Computed values

With PBEsol, we obtain for V₉Ir [C2/m] a formation energy of -0.2 eV per atom. With MACE-MPA-0 (machine-learned potential), we obtain for Ca6IrAg5 [Cmmm] a formation energy of -0.3 eV per atom. Calculations on Ga₄Al₃P₃As₄ [R3m] with PET-OMat-S (machine-learned potential) yield a formation energy of -0.4 eV per atom. With BEEF-vdW, we obtain for Sc₅SnTe₅ [C2/m] (remark: doubtful: it includes the strain energy of another functional's geometry) a formation energy of -1.1 eV per atom. With r2SCAN, we obtain for In₆BiSb₂Se₃ [C2/m] a formation energy of -0.3 eV per atom. With PET-MAD-S 1.6 (machine-learned potential), we obtain for In₃Ga₂PSb₄ [Imm2] a formation energy of -0.2 eV per atom. With r2SCAN, we obtain for Nb₃WC₄ [R3̄m] a formation energy of -0.5 eV per atom. With PET-OMat-S (machine-learned potential), we obtain for Mg₂Co₃Ga [P6₃/mmc] a formation energy of -0.1 eV per atom. Calculations on Sn₂MnTe₄ [C2/m] with r2SCAN (remark: doubtful: it includes the strain energy of another functional's geometry) yield a formation energy of -0.3 eV per atom. With BEEF-vdW, we obtain for La₄Sc₄Ge₄CN [Cmmm] (remark: doubtful: it includes the strain energy of another functional's geometry) a formation energy of -1.0 eV per atom. With optB88-vdW, we obtain for Ba₂Sr₂P₂O [I4/mmm] a formation energy of -1.9 eV per atom. With r2SCAN, we obtain for TiV4Pt5 [P4/mmm] a formation energy of -0.7 eV per atom. Calculations on NaScAsPO₇ [P1] with MACE-MPA-0 (machine-learned potential) yield a formation energy of -2.4 eV per atom. With mBEEF, we obtain for RhSb₃S₈ [R3̄m] (remark: doubtful: it includes the strain energy of another functional's geometry) a formation energy of -0.2 eV per atom. Calculations on K₄ZnP₂ [R3̄m] with PBEsol yield a formation energy of -0.4 eV per atom. With r2SCAN, we obtain for Sr2Cu6As5 [I4/mmm] a formation energy of -0.5 eV per atom.